1. Ru2PtNiAl4 (R-3m, #166): HSE03 electronic density of states near the Fermi level (within about 0.2 eV) 0.304 states/eV per atom
2. Ca3Mg2In3 (Immm, #71), (100) facet, 11.7 Å thick film: GGA-PBEsol electronic density of states near the Fermi level (within about 0.2 eV) 0.611 states/eV per atom
3. Ti5Nb (Amm2, #38): BEEF-vdW electronic density of states near the Fermi level (within about 0.2 eV) 1.354 states/eV per atom
4. Au2SnSb (R-3m, #166), (11-20) facet, 14.2 Å thick film: SOGGA electronic density of states near the Fermi level (within about 0.2 eV) 0.501 states/eV per atom
5. NiSn4 (P4/nbm, #125), (100) facet, 6.3 Å thick film: r²SCAN (remark: doubtful) electronic density of states near the Fermi level (within about 0.2 eV) 0.301 states/eV per atom
6. Bi3Se4 (R-3m, #166), 2D sheet, 1-layer-thick film: r²SCAN+rVV10 electronic density of states near the Fermi level (within about 0.2 eV) 0.332 states/eV per atom
7. VIr2 (I4_1/amd, #141), (101) facet, 11.2 Å thick film: r²SCAN electronic density of states near the Fermi level (within about 0.2 eV) 0.738 states/eV per atom, degree of spin polarisation around E_F 18.72 %, highest spin magnetic moment among all atomic sites 1.016 μ_B
8. YMn2B2 (I4/mmm, #139), (100) facet, 5.1 Å thick film: r²SCAN (remark: doubtful) electronic density of states near the Fermi level (within about 0.2 eV) 0.695 states/eV per atom, degree of spin polarisation around E_F -27.76 %, highest spin magnetic moment among all atomic sites 3.472 μ_B
9. Au4Cu5Zn (C2/m), (010) surface, 7.7 Å film: HSEsol electronic density of states near the Fermi level (within about 0.2 eV) 0.253 states/eV per atom
10. YbGa (Pm-3m, #221), (110) facet, 12.4 Å thick film: HSE electronic density of states near the Fermi level (within about 0.2 eV) 0.329 states/eV per atom
11. chromium aluminum carbide (R3m, #160): HSE electronic density of states near the Fermi level (within about 0.2 eV) 0.335 states/eV per atom, mean Fermi speed 4.033 10⁵ m/s
12. HfNb2N (P4/nmm, #129), (101) facet, 9.3 Å thick film: HLE17 electronic density of states near the Fermi level (within about 0.2 eV) 0.935 states/eV per atom
13. FeCo4Ni8 (C2/m, #12), (100) facet, 3.9 Å thick film: r²SCAN electronic density of states near the Fermi level (within about 0.2 eV) 0.994 states/eV per atom, degree of spin polarisation around E_F -74.91 %, highest spin magnetic moment among all atomic sites 3.023 μ_B
14. HfTiVSe6 (Cm, #8): r²SCAN electronic density of states near the Fermi level (within about 0.2 eV) 0.390 states/eV per atom, degree of spin polarisation around E_F 61.35 %, highest spin magnetic moment among all atomic sites 1.464 μ_B
15. Sr2PdAl (R3m, #160), (11-20) facet, 13.1 Å thick film: HSE03 electronic density of states near the Fermi level (within about 0.2 eV) 0.727 states/eV per atom
16. Y3CoTe (P2_1/m, #11), (110) facet, 10.4 Å thick film: r²SCAN electronic density of states near the Fermi level (within about 0.2 eV) 0.860 states/eV per atom